r²SCAN+rVV10 run on Cs2HgSnTe4 (I-42m) finished: D_calc = 5.86 g/cm³, energy relative to the most stable decomposition products = -24 meV/atom, E_coh per atom = 2.70 eV atom⁻¹
r2SCAN meta-GGA run on triclinic barium metaphosphate (P1) finished: D_calc = 3.57 g/cm³, E_coh per atom = 5.58 eV atom⁻¹ [observed: BaP2O6 (amorphous): density 3.66 g/cm³ (melt-quenched glass)]